DFT results

1. Li4B3C5 [Pmm2, no. 25]: phonons alone in r2SCAN, at 300 K mean free path of electrons at 300 K in r2SCAN 33.1 nm
2. BeZrSi [P6_3/mmc, no. 194]: phonons alone in r2SCAN, at 300 K mean free path of electrons at 300 K in r2SCAN 30.8 nm
3. Ni2SbTe2 [P63/mmc]: phonons alone in r2SCAN, at 300 K mean free path of electrons at 300 K in r2SCAN 7.7 nm
4. BeNbZr2B5 [Amm2, no. 38]: phonons alone in r2SCAN, at 300 K mean free path of electrons at 300 K in r2SCAN 33.0 nm